First-principles data

rev-vdW-DF2 predicts that few-layer WS₂ (5 layers, stacking order AbA-BcB-AbA-CaC-AcA) (stacking notation starts at the bottom, capitals mark anions) (remark: not checked against measurements) has a lattice constant set equal to that of the freestanding monolayer of 3.170 Å, an interlayer binding energy E_b per interface of 22.63 meV Å⁻², a potential step (top vacuum minus bottom vacuum) of 61.3 mV and an out-of-plane dipole moment per unit area P_2D (positive upward) of 0.543 pC/m. r²SCAN+rVV10 gives an α-In2Se3-type monolayer of In2Se3 (at +1% biaxial strain, relaxed from a polar start, fourfold metal below and sixfold above) (remark: not checked against measurements) a lattice parameter a of 4.071 Å, a thickness t between the top and bottom planes of atoms of 6.70 Å, a height of the middle anion above the metals' mean of 0.418 Å, an out-of-plane dipole moment per unit area P_2D (positive upward) of -11.89 pC/m, an electrostatic potential step ΔV (upper minus lower vacuum) of -1.343 V and a mean in-plane 2D stress (positive if tensile) of 1.01 N/m. LDA gives a 5-layer stack of BN in Ab Ca Ac Cb Bc stacking (stacking notation starts at the bottom, capitals mark anions) (remark: not checked against measurements) a lattice constant set equal to that of the freestanding monolayer of 2.489 Å, a potential step (top vacuum minus bottom vacuum) of -1.0 mV and an out-of-plane dipole moment per unit area P_2D (positive upward) of -0.009 pC/m. optB86b-vdW predicts that bilayer WS₂ on monolayer MoS₂ with the stacking sequence AbA/CaC/AbA (stacking order: bottom → top, anions: uppercase, in-plane lattices: strained to match) (remark: not checked against measurements) has a lattice parameter a of 3.166 Å, an interlayer binding energy E_b per interface of 25.02 meV Å⁻², a potential step (top vacuum minus bottom vacuum) of 36.8 mV and an out-of-plane dipole moment per unit area P_2D (positive upward) of 0.326 pC/m. optB86b-vdW predicts that a bilayer of α-In2Se3-type Ga2Se3 (fourfold side up) on α-In2Se3-type Ga2Se3 (fourfold side down) sliding from AbBcA BcAaB to AbBcA CaBbC stacking (stacking notation starts at the bottom, capitals mark anions) (remark: not checked against measurements) has a lattice constant set equal to that of the freestanding monolayer of 3.800 Å. r²SCAN+rVV10 gives a stack of two identically oriented WSe₂ monolayers gliding from the AbA BcB to the AbA CaC arrangement (P_⊥ = 2 GPa, sites bottom → top, anions uppercase) (remark: not checked against measurements) a lattice constant set equal to that of the freestanding monolayer of 3.303 Å, a change in the electrostatic potential jump, upper minus lower vacuum of 146.9 mV, a magnitude of ΔP_2D/2 on switching (out-of-plane dipole per unit area) of 0.650 pC/m, a sliding activation barrier E_a of 26.31 meV per unit cell, an activation energy per unit area for layer sliding of 2.784 meV Å⁻² and a theoretical shear strength for interlayer slip of 732 MPa. LDA predicts that bilayer WSe₂ on monolayer MoSe₂ with the stacking sequence AbA/BaB/AbA (stacking order: bottom → top, anions: uppercase, in-plane lattices: strained to match) (remark: not checked against measurements) has a lattice parameter a of 3.250 Å, a potential step (top vacuum minus bottom vacuum) of 45.0 mV and an out-of-plane dipole moment per unit area P_2D (positive upward) of 0.398 pC/m. rev-vdW-DF2 predicts that a 5-layer stack of MoS2 in AbA CaC BcB AbA BaB stacking (stacking notation starts at the bottom, capitals mark anions) (remark: not checked against measurements) has a lattice constant set equal to that of the freestanding monolayer of 3.163 Å, an interlayer binding energy E_b per interface of 22.69 meV Å⁻², a potential step (top vacuum minus bottom vacuum) of 189.2 mV and an out-of-plane dipole moment per unit area P_2D (positive upward) of 1.675 pC/m. LDA predicts that 2L-SnSe₂ (antiparallel, AbC AcB → AbC BaC sliding) (P_⊥ = 4 GPa, sites bottom → top, anions uppercase) (remark: not checked against measurements) has a lattice constant set equal to that of the freestanding monolayer of 3.771 Å, a change in the electrostatic potential jump, upper minus lower vacuum of -128.5 mV, a magnitude of ΔP_2D/2 on switching (out-of-plane dipole per unit area) of 0.569 pC/m, a sliding activation barrier E_a of 74.69 meV per unit cell, an activation energy per unit area for layer sliding of 6.064 meV Å⁻² and a theoretical shear strength for interlayer slip of 1396 MPa. r²SCAN+rVV10 predicts that a 4-layer stack of InSe in AbbA CaaC AbbA BccB stacking (sites lettered from the bottom, anions in capitals) has a lattice constant set equal to that of the freestanding monolayer of 4.005 Å. optB86b-vdW gives an antiparallel bilayer of HfSe2 on GaSe sliding from AbbA BaC to AbbA CbA stacking (sites lettered from the bottom, anions in capitals, strained to a common lattice) (remark: not checked against measurements) a lattice parameter a of 3.751 Å, a change in the electrostatic potential jump, upper minus lower vacuum of -39.0 mV and a magnitude of ΔP_2D/2 on switching (out-of-plane dipole per unit area) of 0.173 pC/m. r²SCAN+rVV10 gives a 3-layer stack of MoSe2 in AbA BcB CaC stacking (sites lettered from the bottom, anions in capitals) a lattice constant set equal to that of the freestanding monolayer of 3.302 Å, a potential step (top vacuum minus bottom vacuum) of -98.4 mV and an out-of-plane dipole moment per unit area P_2D (positive upward) of -0.871 pC/m. r²SCAN+rVV10 gives an antiparallel bilayer of HfSe2 sliding from AbC AcB to AbC BaC stacking (at +4% biaxial strain, sites lettered from the bottom, anions in capitals) (remark: not checked against measurements) an a (fixed at the monolayer value for the given strain) of 3.898 Å, a change in the electrostatic potential jump, upper minus lower vacuum of -61.7 mV, a magnitude of ΔP_2D/2 on switching (out-of-plane dipole per unit area) of 0.273 pC/m, an interlayer cohesive energy of 15.11 meV Å⁻², a sliding activation barrier E_a of 14.06 meV per unit cell and an activation energy per unit area for layer sliding of 1.068 meV Å⁻². optB86b-vdW predicts that a 3-layer stack of H-MoTe2 in AbA BcB CaC stacking (stacking notation starts at the bottom, capitals mark anions) (remark: not checked against measurements) has a lattice constant set equal to that of the freestanding monolayer of 3.518 Å, an interlayer binding energy E_b per interface of 24.83 meV Å⁻², a potential step (top vacuum minus bottom vacuum) of -113.5 mV and an out-of-plane dipole moment per unit area P_2D (positive upward) of -1.005 pC/m. optB86b-vdW gives a bilayer of H-MoSTe (S-Mo-Te from the bottom) on WSe2 sliding from AbA BcB to AbA CaC stacking (sites lettered from the bottom, anions in capitals, strained to a common lattice) (remark: not checked against measurements) a lattice parameter a of 3.317 Å, a change in the electrostatic potential jump, upper minus lower vacuum of 143.5 mV and a magnitude of ΔP_2D/2 on switching (out-of-plane dipole per unit area) of 0.635 pC/m. optB86b-vdW predicts that a stack of α-In2Se3-type In2S3 (fourfold side down), α-In2Se3-type In2S3 (fourfold side up) and α-In2Se3-type In2S3 (fourfold side down) (bottom to top) in AbBcA BcAaB AbBcA stacking (sites lettered from the bottom, anions in capitals) (remark: not checked against measurements) has a lattice constant set equal to that of the freestanding monolayer of 3.882 Å, an interlayer binding energy E_b per interface of 19.47 meV Å⁻², a potential step (top vacuum minus bottom vacuum) of -1449.9 mV and an out-of-plane dipole moment per unit area P_2D (positive upward) of -12.838 pC/m.